First-principles data

ruthenium (#225), relaxed [111] tensile loading at a fixed hydrostatic pressure of −2 GPa, stress and strain measured from equilibrium at that pressure | DFT-r2SCAN (remark: past the first instability in r2SCAN) | volume change (at 20% tensile strain): 13.8 % | volume change (at 22.5% tensile strain): 15.5 %